With r2SCAN, we obtain for Ga7Ge2 (No. 64) a density of 5.97 g cm⁻³, a formation energy with respect to competing phases of 76 meV per atom, an energy of cohesion of 2.99 eV atom⁻¹ and a N(EF) of 0.23 per eV per atom.

With r2SCAN, we obtain for GeV2O7 (No. 15) a density of 4.83 g cm⁻³, a formation energy with respect to competing phases of 43 meV per atom and an energy of cohesion of 5.55 eV atom⁻¹.